DFT results

ωB97X-D3(BJ) gives the reactant complex of the gas-phase oxidative addition Ru(CH3)Cp(CO) + CH3CH2I → Ru(C2H5)(CH3)CpI(CO) (singlet) a C-I distance (bond that the reaction breaks) of 2.13 Å, a C-I Mayer bond order (bond that the reaction breaks) of 0.99, a Ru-C distance (bond that the reaction forms) of 3.77 Å, a Ru-C Mayer bond order (bond that the reaction forms) of 0.00, a Ru-I distance (bond that the reaction forms) of 2.59 Å and a Ru-I Mayer bond order (bond that the reaction forms) of 0.67.